| formula | space group | functional | magnetic moment [μB per atom] |
|---|---|---|---|
| RuCuBa₂O₆ | I4/mmm | r²SCAN | 0.0 |